According to r2SCAN, an O atom (bonded to 3 In and 1 Zn at 2.08 to 2.24 Å) in non-crystalline InGaZnO4 formed by cooling at 270 kelvin per picosecond (undefected host, quenched structure no. 2) (remark: such values missed their lab check; a learned potential made the glass) has a nuclear quadrupole coupling constant C_Q of ¹⁷O of 3.81 MHz and an EFG tensor asymmetry of 0.21.